Calculated properties

AlVO₄ [#12] was studied in DFT (r2SCAN), where its conduction-band effective mass along b equals 1.5 m₀, its effective electron mass at 11° to the a* axis equals 20 m₀ and its electron effective mass along a direction 11° from [001] equals 45 m₀.